Computed values

Calculations on gaseous GeS2 (name: germanium disulfide) with ωB97M-V without VV10//ωB97X-D3(BJ) (remark: not checked against measurements) yield an average static electronic dipole polarizability of 11.0 Å³.
With ωB97M-V without VV10//ωB97X-D3(BJ), we obtain for gaseous SbO2(OH) (name: hydroxodioxoantimony) (remark: not checked against measurements) an average static electronic dipole polarizability of 7.09 Å³.
With ωB97M-V without VV10//ωB97X-D3(BJ), we obtain for gaseous Pd(OAc)2 (name: bis(acetato)palladium) (remark: not checked against measurements) an average static electronic dipole polarizability of 14.1 Å³.
With ωB97M-V without VV10//ωB97X-D3(BJ), we obtain for gaseous Si(iPr)Cl2 (name: dichloro(isopropyl)silicon) (remark: not checked against measurements) an average static electronic dipole polarizability of 14.1 Å³.
With ωB97M-V without VV10//ωB97X-D3(BJ), we obtain for gaseous MnMe(CO)3 (name: tricarbonyl(methyl)manganese) (remark: not checked against measurements; a ground state's spin is unsure) an average static electronic dipole polarizability of 13.4 Å³.
Calculations on gaseous SiMe(NMe2)3 (name: tris(dimethylamino)(methyl)silane) with ωB97M-V without VV10//ωB97X-D3(BJ) (remark: not checked against measurements) yield an average static electronic dipole polarizability of 20.6 Å³.
With ωB97M-V without VV10//ωB97X-D3(BJ), we obtain for gaseous Si(OMe)3(O2CH) (name: (formato)trimethoxysilane) (remark: not checked against measurements) an average static electronic dipole polarizability of 13.1 Å³.
With ωB97M-V without VV10//ωB97X-D3(BJ), we obtain for gaseous TaO(NH2)2 (name: diamidooxotantalum) (remark: not checked against measurements) an average static electronic dipole polarizability of 9.83 Å³.
Calculations on gaseous AlMe(Me-amd) (name: (N,N'-dimethylacetamidinato)(methyl)aluminium) with ωB97M-V without VV10//ωB97X-D3(BJ) (remark: not checked against measurements) yield an average static electronic dipole polarizability of 18.5 Å³.
Calculations on gaseous Ni(EtCp)2 (name: bis(ethylcyclopentadienyl)nickel) with ωB97M-V without VV10//ωB97X-D3(BJ) (remark: not checked against measurements) yield an average static electronic dipole polarizability of 26.2 Å³.
Calculations on gaseous SiMe2Ph (name: dimethyl(phenyl)silicon) with ωB97M-V without VV10//ωB97X-D3(BJ) (remark: not checked against measurements) yield an average static electronic dipole polarizability of 19.5 Å³.
With ωB97M-V without VV10//ωB97X-D3(BJ), we obtain for gaseous Zn(OAc) (name: (acetato)zinc) (remark: not checked against measurements) an average static electronic dipole polarizability of 9.39 Å³.
Calculations on gaseous WF3(OH) (name: trifluoro(hydroxo)tungsten) with ωB97M-V without VV10//ωB97X-D3(BJ) (remark: not checked against measurements) yield an average static electronic dipole polarizability of 7.14 Å³.
With ωB97M-V without VV10//ωB97X-D3(BJ), we obtain for gaseous PbO (name: lead monoxide) (remark: not checked against measurements) an average static electronic dipole polarizability of 6.29 Å³.
Calculations on gaseous SnF3I (name: trifluoroiodotin) with ωB97M-V without VV10//ωB97X-D3(BJ) (remark: not checked against measurements) yield an average static electronic dipole polarizability of 10.1 Å³.
Calculations on gaseous InH(OEt) (name: ethoxohydridoindium) with ωB97M-V without VV10//ωB97X-D3(BJ) (remark: not checked against measurements) yield an average static electronic dipole polarizability of 11.3 Å³.
With ωB97M-V without VV10//ωB97X-D3(BJ), we obtain for gaseous PH2(OtBu) (name: (tert-butoxy)phosphine) (remark: not checked against measurements) an average static electronic dipole polarizability of 12.1 Å³.
Calculations on gaseous GaCl(PH3) (name: chloro(phosphine)gallium) with ωB97M-V without VV10//ωB97X-D3(BJ) (remark: not checked against measurements) yield an average static electronic dipole polarizability of 12.1 Å³.
Calculations on gaseous InMe(NH3) (name: ammine(methyl)indium) with ωB97M-V without VV10//ωB97X-D3(BJ) (remark: not checked against measurements) yield an average static electronic dipole polarizability of 12.7 Å³.
Calculations on gaseous MoH2Cl3 (name: trichlorodihydridomolybdenum) with ωB97M-V without VV10//ωB97X-D3(BJ) (remark: not checked against measurements) yield an average static electronic dipole polarizability of 13.1 Å³.
Calculations on gaseous VF4 (name: vanadium tetrafluoride) with ωB97M-V without VV10//ωB97X-D3(BJ) (remark: not checked against measurements; a structure keeps a stray imaginary mode) yield an average static electronic dipole polarizability of 5.00 Å³.
With ωB97M-V without VV10//ωB97X-D3(BJ), we obtain for gaseous Mo(CO)(PMe3) (name: carbonyl(trimethylphosphine)molybdenum) (remark: not checked against measurements) an average static electronic dipole polarizability of 21.1 Å³.
With ωB97M-V without VV10//ωB97X-D3(BJ), we obtain for gaseous Ir(Me-amd)(C2H4) (name: (N,N'-dimethylacetamidinato)(ethylene)iridium) (remark: not checked against measurements) an average static electronic dipole polarizability of 19.7 Å³.
With ωB97M-V without VV10//ωB97X-D3(BJ), we obtain for gaseous SbH2Br (name: bromodihydridoantimony) (remark: not checked against measurements) an average static electronic dipole polarizability of 9.85 Å³.